Computed values

When a neutral Pb antisite on the Sb site in tetragonal PbSbO2Br (space group I4mm) (25-atom supercell) is calculated with DFT (PBE), the mean radial displacement of the defect's first coordination shell (positive outward) is 0.252 Å and the maximum change in position of a host atom is 0.258 Å.